Calculated properties

HfMoSi [Pnma], +2.25% shear strain between [100] and [010]
functional: PBEsol
DOS within ~0.4 eV of E$_{F}$: 0.438 states/eV per atom
strain energy: 3.690 meV atom⁻¹
shearing stress: 3.258 GPa

MoN$_{8}$Ti$_{7}$ [P2/m]
functional: revPBE
DOS within ~0.4 eV of E$_{F}$: 0.422 states/eV per atom

PbSi5C3Ge3 [P3m1]
functional: WC
remark: doubtful
DOS within ~0.4 eV of E$_{F}$: 0.273 states/eV per atom

Co$_{5}$Ge$_{6}$HfNi [Cmm2]
functional: r2SCAN+rVV10
remark: doubtful: the run may have ended in a false, metastable or unconverged electronic or spin state
DOS within ~0.4 eV of E$_{F}$: 0.648 states/eV per atom
electron spin polarization in an energy window around E$_{F}$: -13.47 %
maximum spin magnetic moment on a single atom: 1.327 μ_B

HfWN2 [P-6], +2.4% biaxial strain in the (0001) plane
functional: PBE
DOS within ~0.4 eV of E$_{F}$: 0.171 states/eV per atom
mean biaxial stress (tension positive): 13.43 GPa

WMo2N3 [C2/m], C2/m order with 33% unlike pairs
functional: PBE
DOS within ~0.4 eV of E$_{F}$: 0.470 states/eV per atom
E − E(C2/m order, 50% unlike pairs): 0.835 meV atom⁻¹

In2TeP [P4mm], at 1 GPa
functional: r2SCAN
DOS within ~0.4 eV of E$_{F}$: 0.180 states/eV per atom

AuGaHf [P-6m2]
functional: PW91
DOS within ~0.4 eV of E$_{F}$: 0.480 states/eV per atom